Computed values

Formula  Space group  Case  Method  Remark  Result
hydrolysis of the Ge–Sn bond in the GeSn cluster model Ge(OH)<sub>3</sub>-SnH<sub>3</sub> by H2O in aqueous solution  -  model with 3 extra explicit waters, reacting associatively in pure water  ωB97M-V/SMD//B3LYP-D4  this method missed its lab check  gas-phase electronic contribution to ΔG‡ at 25 °C 114.4 kJ/mol; continuum solvation term of the activation Gibbs energy ΔG‡ at 25 °C -14.4 kJ/mol; zero-point vibrational energy (ZPVE) contribution to the Gibbs energy of activation at 25 °C -8.7 kJ/mol; thermal correction to ΔH‡ at 25 °C (ZPE not included) -2.0 kJ/mol; contribution of the entropy of activation to ΔG‡ at 25 °C (−TΔS‡) 47.6 kJ/mol
isolated Ni⁰–Cd⁰ atom pair  -  lowest-energy spin-unrestricted solution found  scalar-relativistic CCSD(T)  unlike r2SCAN's  net number of unpaired electrons at 1.8 Å 2
a free-standing (011) film of 8 cation layers cut from polar orthorhombic (Pca21) HfO2  -  polar axis c, with 3 NH3 taken up on each face per 37 Å² cell  r²SCAN+rVV10  not checked against measurements  average M–(μ_2-NH<sub>2</sub>) bond length at the P+ surface 2.29 Å; mean Bader charge on NH<sub>2</sub> bonded to 2 cations at the positive polar face -0.64 e; mean Bader charge of NH3 bound to no cations (at the polarization's positive face) 0.01 e; ⟨d(M–NH<sub>3</sub>)⟩ for NH<sub>3</sub> bound to 1 cation on the P+ face 2.35 Å; mean net charge from Bader analysis of NH<sub>3</sub> with 1 cation neighbour on the polarisation's positive face 0.06 e; mean M–(μ_3-O) bond distance on the face with positive bound charge 2.10 Å
amorphous indium gallium zinc oxide with an atomic ratio of In:Ga:Zn = 2:1:3  -  O atom (bonded to 1 Ga and 2 Zn at 1.84 to 2.09 Å), quenched structure 2, no defects  HSE06 on r²SCAN geometries  such values missed their lab check; a learned potential made the glass  ¹⁷O NMR quadrupolar coupling parameter C_Q -3.56 MHz
clean (110) facet of W  -  reaction CoCp2 → C10H9Co* + H* (by C-H scission; CoCp2 = bis(cyclopentadienyl)cobalt), surface cell area 1.13 nm²  optB88-vdW//r²SCAN+rVV10  not checked against measurements  adsorbed-product state energy with respect to the isolated reactants -2.41 eV
gaseous MoCl(OMe)  -  name: chloro(methoxo)molybdenum  ωB97M-V//ωB97X-D3(BJ)  -  spin-state splitting E<sub>triplet</sub> − E<sub>quintet</sub> (no ZPE) 0.44 eV
clean (111) facet of Cu  -  reaction Hf(NMe2)4 → C8H23HfN4* + H* (by C-H scission; Hf(NMe2)4 = tetrakis(dimethylamido)hafnium) at a full inhibitor layer of methanethiol (bound by MeSH → CH3S* + ½ H2; 6.1 per nm²), less one molecule per cell,, 1.48 nm² surface unit cell, gas-phase pressure of 10 Pa  transition-state theory on r²SCAN+rVV10  not checked against measurements; a product has no bond to the surface, and might desorb; the inhibitors move aside, over an unknown barrier; with estimated vibrations  log10 of the backward rate constant (s⁻¹) at 250 °C 11.8
MoOCl<sub>4</sub>(a) → MoCl<sub>4</sub>(a) + O(a) on the Mo(111) facet  -  -  harmonic transition-state theory on r²SCAN+rVV10//rev-vdW-DF2  the same calculation in rev-vdW-DF2 missed its lab check on barriers; it probably has a faster way to split; only an estimate, as no saddle converged; a reactant or product has no intact minimum  log10 k<sub>b</sub> (s⁻¹ per site, unit coverages) at 300 °C 8.2
CsCl-type RuAl Σ3 (111)[1-10] symmetric tilt boundary with Mn replacing Ru  -  solute concentration per unit boundary area: 1.62 nm⁻²  r²SCAN + Landauer transport  this method missed its lab check on pure metals' clean boundaries; what a magnetic solute adds depends strongly on the functional; may not be converged  spin-up areal resistance 2.60 fΩ m²; specific resistance, ↓ spin channel only 3.58 fΩ m²
SiO<sub>2</sub> (amorphous, ordinary density, from bond switching)  -  reaction Si-O + H2O → Si-OH + H-O of one molecule with one Si-O bond, at one 1.64 Å bond picked for a low product, with the attacked Si bonded to 4 O, and the leaving O to 2 Si at an angle of 143° to the bond, with the molecule beside it, before it reacts  r²SCAN+rVV10  the glass is a bond-switching model  distance between the attacked Si and the leaving O 1.65 Å; Si–O_mol distance at the attacked Si 2.73 Å; distance d(O–H) between the molecule's O and the H being transferred 0.97 Å; d(O_leaving–H_transferred) 2.91 Å
tetragonal Al<sub>3</sub>Nb (niobium trialuminide)  I4/mmm  Nb_Al–V_Al defect complex, D0₂₂ phase  r2SCAN  not checked against measurements; uses lower magnetic states in which it wasn't relaxed  activation volume of migration in the basal plane 1.3 Å^3; effective attempt frequency from the Vineyard formula, within the basal plane 16 THz; modulus of the saddle-point imaginary phonon frequency for migration perpendicular to the c axis 3.8 THz
gaseous [V(SMe)4]2  -  -  PBE0-D3(BJ)  a ground state's spin is unsure  minimum V-S distance from the central atom to a ligand 2.229 Å; longest V–S distance from central atom to ligand 2.648 Å; q(V) of the central atom, IAO 0.87 e; net Bader charge on the V center 1.60 e; separation of the two central atoms 3.099 Å
amorphous indium gallium zinc oxide with an atomic ratio of In:Ga:Zn = 2:1:1  -  Ga atom (bonded to 4 O; 3.70 Å from the defect) at interstitial H (charge +1; as a hydroxyl; nearest metals Ga at 2.4 Å, In at 2.5 Å, Zn at 2.6 Å, In at 2.6 Å and Zn at 3.0 Å)  HSE06 on r²SCAN geometries  such values missed their lab check; a learned potential made the glass  quadrupole interaction constant C_Q of the ⁷¹Ga nucleus 17.9 MHz
bond scission in adsorbed SiH<sub>2</sub>I yielding SiH<sub>2</sub>* + I* on the Ni/Si termination of NiSi(010) (Miller indices for b < a < c)  -  -  harmonic transition-state theory on r²SCAN+rVV10//rev-vdW-DF2  the same calculation in rev-vdW-DF2 missed its lab check on barriers  log10(k<sub>1</sub>/s⁻¹), forward step, T = 200 °C 11.3; log10(k<sub>1</sub>/s⁻¹), forward step, T = 300 °C 11.5; log10(k<sub>1</sub>/s⁻¹), forward step, T = 400 °C 11.6; log10 k<sub>b</sub> (s⁻¹ per site, unit coverages) at 300 °C 2.4
H-terminated Si(100)-(2×1), one H per surface dimer atom  -  reaction Si-H* + HfCp2Me2 → Si-Hf(C5H5)2Me* + CH4 (HfCp2Me2 = bis(cyclopentadienyl)dimethylhafnium), 1.18 nm² surface unit cell, gas-phase pressure of 10 Pa  transition-state theory on optB88-vdW//r²SCAN+rVV10  r2SCAN+rVV10 missed its lab check on sticking probabilities  log10 of the net rate per site in s⁻¹ at 150 °C, for this reaction in the absence of competing ones -6.4; log10 of the net rate per site in s⁻¹ at 250 °C, for this reaction in the absence of competing ones -5.6; log10 of the net rate per site in s⁻¹ at 350 °C, for this reaction in the absence of competing ones -5.1; log10 of the net rate per site in s⁻¹ at 450 °C, for this reaction in the absence of competing ones -4.7
the second transition state in the aqueous cleavage of the Si-O bond of Si(OH)-O at a corner of the cube Si8O12, whose other corners bear H (a cluster model of SiO2) by HF with H3O⁺  -  3 further explicit waters, etchant at 1 mol/L, its parts already together, associative path; at this point: H transfer  ωB97M-V/SMD//B3LYP-D4  -  Si-O WBO (bond to leaving group) 0.67; IAO-derived charge of the silicon center 1.90 e; IAO partial charge of the leaving oxygen atom -0.99 e
amorphous Si2N2O with 1.7 NH2, 3.4 OH and 3.4 NH per nm²  -  surface N atom (bonded to 2 H and 2 Si; donating an H bond to N, donating an H bond to O; 2.1 Å below the adsorbate-free surface's top heavy atom) beside reacted hexafluoroacetylacetone (enol) (split into C5HF6O2 (with no bond to the surface) and H (on N)), at a coverage of 0.85/nm²  HSE06 ΔSCF on r²SCAN+rVV10 geometries  its lab check passed, but had no case like this; one small patch, and a learned potential made the glass; the surface is metastable, as it has a lower form; other products may be lower  BE(N 1s) relative to E<sub>vac</sub> of the surface prior to adsorption (single-line experimental calibration) 404.20 eV; N 1s CLS relative to the substrate component 1.94 eV
the gas-phase dissociative ionization e⁻ + SnBr4 → SnBr3⁺ + Br + 2 e⁻  -  -  PBE0-D3(BJ)//ωB97X-D3(BJ)  not checked against measurements  E<sub>th</sub> (thermochemical, 0 K) 11.17 eV
NH<sub>2</sub>/NH-terminated β-Si<sub>3</sub>N<sub>4</sub>(0001) (6.0 NH<sub>2</sub>/nm², 6.0 NH/nm²)  -  etch step (*N)2(*NH)Si(CH3) + H2O(g) → (*N)2Si(CH3)(OH)···*NH2 (H2O adding across the Si-N back bond (to *NH)), cell area 1.50 nm²  HSE06-D3(BJ)//r²SCAN+rVV10  -  computed HOMO–LUMO gap of the thin slab before the step, including surface states 4.18 eV; position of the slab's highest filled level prior to reaction, with the vacuum level set to zero -4.92 eV; lowest unoccupied level of the slab relative to the vacuum level before reaction -0.74 eV; computed HOMO–LUMO gap of the thin slab at the transition state, including surface states 4.34 eV; computed gap between the highest occupied and lowest unoccupied levels of the thin slab with adsorbed products, including surface states 4.27 eV
a-In-Ga-O (cation ratio In:Ga = 1:2)  -  O atom (bonded to 1 In and 2 Ga; 3.92 Å from the defect) at an O vacancy (charge +2; the missing O was bonded to 4 In; nearest metals In at 2.0 Å, In at 2.2 Å, In at 2.5 Å, Ga at 3.2 Å and In at 3.5 Å)  r2SCAN  not checked against measurements; a learned potential made the glass; includes a lasting rearrangement of the glass; without the cell's charged background, about 0.2 eV higher per unit of positive charge; with the core hole its sign may differ  initial-state O 1s core-level shift (CLS) from the mean O binding energy in the defect-free film 0.40 eV; initial-state O 1s core-level binding energy shift relative to the same atom in the defect-free structure -0.09 eV
the reaction Co(Me-amd)2* → Co(Me-amd)* + Me-amd* on Al/Co-terminated CoAl(110)  -  Me-amd: N,N'-dimethylacetamidinate  optB88-vdW//rev-vdW-DF2  the same calculation in rev-vdW-DF2 missed its lab check; DFT didn't follow the whole path  activation energy from the adsorbed reactant 0.43 eV; transition-state energy relative to the gas-phase reactant -3.17 eV
a parallel bilayer of InSe in AbbA BccB stacking  -  sites lettered from the bottom, anions in capitals  rev-vdW-DF2 with spin-orbit coupling  not checked against measurements  computed band-gap energy 0.9 eV
wurtzite gallium mononitride  -  N–S defect pair (N<sub>i</sub>–S<sub>N</sub>), charge state 0  r2SCAN  such values missed their lab check  initial-state chemical shift of the N 1s binding energy with respect to the defect-free host, averaged over 2 atoms located 3.9 Å from the center of the defect -0.43 eV; N 1s binding energy shift relative to defect-free bulk in the initial-state approximation (single atom 4.8 Å from the defect centre) 0.21 eV
monoclinic InGaZnO<sub>4</sub> (indium gallium zinc oxide)  P2/m  Os on the Ga site (Os<sub>Ga</sub>), cation-ordered cell, M = 1 μB at charge +2, M = 0 μB at charge +1  DD-r²SCAN  the spin is unsure  ΔQ in the one-dimensional configuration coordinate diagram (+2/+1) 2.04 amu^½ Å; max. atomic displacement, +2/+1 0.10 Å
single Cl atom inserted into amorphous Ti<sub>35</sub>Si<sub>22</sub>N<sub>43</sub>  -  in one cell, at the highest saddle of the easiest endless path, with nearby atoms Si 2.52, Ti 2.54, N 2.60, Si 2.61, Ti 2.61, Ti 2.62, N 2.64, N 2.81, N 2.87, Ti 3.02 Å away, without zero-point energy  r2SCAN  not checked against measurements; the glass itself settled at a site, which makes this unsure; a most stable site has a host atom moved to another place, and a lower one may have been missed; the chain of hops may not join up in DFT; for H in metallic glasses such barriers are mostly above the measured ones; a learned potential made the glass  E<sub>a</sub>,diff 2.98 eV
amorphous indium gallium zinc oxide with an atomic ratio of In:Ga:Zn = 1:3:2  -  In atom (bonded to 5 O; 2.97 Å from the defect) at interstitial H (charge -1; as a hydroxyl; nearest metals Zn at 2.5 Å, In at 2.7 Å, Ga at 2.8 Å, In at 2.8 Å and In at 3.0 Å)  LAK on r²SCAN geometries  such values missed their lab check, which had only other elements; a learned potential made the glass; metals trap two of the electrons, and in HSE06 such forms are almost never as stable as charge +1; includes a lasting rearrangement of the glass  ¹¹⁵In quadrupolar coupling constant C_Q 254 MHz
gas-phase dissociation SiMe2(OMe)2 → SiMe2(OMe) + OCH3  -  -  ωB97M-V//ωB97X-D3(BJ)  not checked against measurements  BDE(0 K) 5.22 eV
near-interfacial H_i defect in an a-HfO<sub>2</sub>/a-Al<sub>2</sub>O<sub>3</sub> stack  -  distance to interface 2 = 1.4 Å, in a-Al<sub>2</sub>O<sub>3</sub>, CN(O) = 1 at q = +1, CN(Hf) = 2 at q = -1, E<sub>F</sub> - E<sub>VBM</sub>(a-HfO<sub>2</sub>) = 0, μ referenced to H<sub>2</sub> molecules  r2SCAN  one site in one model; not converged with the cell's size; its depth differs with its charge; not checked against measurements  E^f (q = -1) 3.01 eV
cubic GaAs (gallium monoarsenide)  F-43m  recoil event initiated on the arsenic sublattice, 14.3 eV PKA bonded to 4 Ga, 144-atom supercell, 0 K, recoil along [0.75 0.4 1], 54° from the direction to a bonded neighbor, impact parameter 1.3 Å relative to the As atom 3.8 Å ahead, single trajectory  r2SCAN  not checked against measurements  trajectory maximum of E<sub>pot</sub> − E<sub>pot</sub>(perfect crystal) 12.24 eV
R3m InGaZnO<sub>4</sub> with 11.1% of the Ga atoms replaced by Ta (1.4×10²¹ cm⁻³)  -  crystal with separate Ga and Zn layers, neutral dopants in a periodic supercell, undoped r2SCAN lattice parameters, without SOC  HSE06 on r²SCAN geometries  not checked against measurements  number of conduction-band electrons per donor 2; computed E<sub>g</sub> (undoped host) 2.995 eV
the gas-phase dissociation ZrCpMe⁺ → ZrMe + Cp⁺  -  -  ωB97M-V//ωB97X-D3(BJ)  not checked against measurements; a ground state's spin is unsure  dissociation energy (T = 0 K) 7.09 eV
Mo(NH<sub>2</sub>)(PF<sub>3</sub>)<sub>3</sub> adsorbate on the mixed molybdenum/nitrogen termination of beta-Mo<sub>2</sub>N(001)  -  -  rev-vdW-DF2  -  shortest bond between an Mo atom of the adsorbate and an Mo atom of the surface 2.76 Å; shortest F-Mo distance (adsorbate F, surface Mo) 2.29 Å; shortest P-Mo distance (adsorbate P, surface Mo) 2.64 Å; shortest N-Mo distance (adsorbate N, surface Mo) 2.12 Å; r<sub>max</sub>(Mo–P), adsorbate-internal bonds 2.31 Å; r<sub>max</sub>(F–P), adsorbate-internal bonds 1.79 Å